Computed values

CsTl2NpBr6 (P21/c) by r2SCAN+U -> modulus of the Np atomic spin moment with SO coupling 3.65 μB, net μ_spin (SOC) 3.88 μB per formula unit
EuPd2Bi2 (P4/nmm) by r2SCAN+rVV10 -> modulus of the Eu atomic spin moment with SO coupling 6.85 μB
K3Sr2WO6 (P-1) by r2SCAN+U -> modulus of the W atomic spin moment with SO coupling 0.43 μB, net μ_spin (SOC) 0.96 μB per formula unit
EuIr3Ge7 (R-3c) by r²SCAN -> modulus of the Eu atomic spin moment with SO coupling 6.62 μB
K2CoI4 (P21/m) by r2SCAN+U+rVV10 -> modulus of the Co atomic spin moment with SO coupling 2.58 μB
FeSb3(PO4)4 (Pm) by r2SCAN+U -> modulus of the Fe atomic spin moment with SO coupling 3.90 μB
Tl2Cu3RhF12 (C2/m) by r²SCAN -> modulus of the Rh atomic spin moment with SO coupling 0.36 μB, net μ_spin (SOC) 1.89 μB per formula unit
CmCuZnP2 (P3m1) by r²SCAN -> absolute local spin moment on curium including SOC 6.52 μB, net μ_spin (SOC) 6.83 μB per formula unit
RaCaGdBiO6 (C2/c) by r²SCAN -> modulus of the Gd atomic spin moment with SO coupling 6.79 μB
UGeTe4 (Cmc21) by r2SCAN+rVV10 -> modulus of the U atomic spin moment with SO coupling 1.97 μB
Ba2CeCu2Te5 (C2/m) by r2SCAN+rVV10 -> modulus of the Ce atomic spin moment with SO coupling 0.76 μB
TlNiNpS3 (P21/m) by r²SCAN -> modulus of the Ni atomic spin moment with SO coupling 1.01 μB, modulus of the Np atomic spin moment with SO coupling 3.00 μB
TlAgPuBr5 (C2/c) by r2SCAN+U -> modulus of the Pu atomic spin moment with SO coupling 4.65 μB, net μ_spin (SOC) 4.86 μB per formula unit
PuCl4F (I4/m) by r2SCAN+rVV10 -> modulus of the Pu atomic spin moment with SO coupling 2.86 μB
ScCo2Sn (Fm-3m) by r²SCAN -> modulus of the Co atomic spin moment with SO coupling 1.31 μB
ScCo4Au (F-43m) by r²SCAN -> modulus of the Sc atomic spin moment with SO coupling 0.39 μB, modulus of the Co atomic spin moment with SO coupling 1.86 μB, net μ_spin (SOC) 6.29 μB per formula unit
Na4Sc3VTe8 (R-3m) by r2SCAN+rVV10 -> modulus of the V atomic spin moment with SO coupling 2.22 μB, net μ_spin (SOC) 2.21 μB per formula unit
IrPdPt2 (P4/mmm) by r²SCAN -> modulus of the Ir atomic spin moment with SO coupling 0.13 μB, modulus of the Pd atomic spin moment with SO coupling 0.06 μB, modulus of the Pt atomic spin moment with SO coupling 0.06 μB, net μ_spin (SOC) 0.30 μB per formula unit
Tl2CuI2F2 (P-1) by r2SCAN+rVV10 -> modulus of the Cu atomic spin moment with SO coupling 0.56 μB
RbLiWBr6 (C2/c) by r2SCAN+U+rVV10 -> modulus of the W atomic spin moment with SO coupling 1.38 μB
Cs2Rh2NpS6 (C2/m) by r2SCAN+rVV10 -> modulus of the Np atomic spin moment with SO coupling 2.72 μB
Tl4Sc3PaTe8 (R-3m) by r2SCAN+rVV10 -> modulus of the Sc atomic spin moment with SO coupling 0.14 μB, modulus of the Pa atomic spin moment with SO coupling 1.08 μB
SrAg2TeO6 (P21/c) by r²SCAN -> modulus of the Ag atomic spin moment with SO coupling 0.28 μB
Ag3PuF8 (C2/m) by r²SCAN -> modulus of the Ag atomic spin moment with SO coupling 0.20 μB, modulus of the Pu atomic spin moment with SO coupling 3.38 μB